Computed values

At the MS-PBEl level, Al1 Ga2 Hf1 in P4/mmm, #123 shows a ΔEf of -0.4 eV/atom.

At the rev-vdW-DF2 level, Re3 S5 Te3 Zr1 in P3m1, #156 shows a volume of 21 Å³/atom.

According to PBEsol, CeNF in R-3m (+3.6% shear strain between [1-100] and [0001]) (remark: doubtful) has a hole effective mass (harmonic mean over directions) of 1.425 m₀.

According to r2SCAN, BaHfAs2 in P63/mmc has an average DOS within approximately ±0.2 eV of the Fermi level of 0.141 states/eV per atom.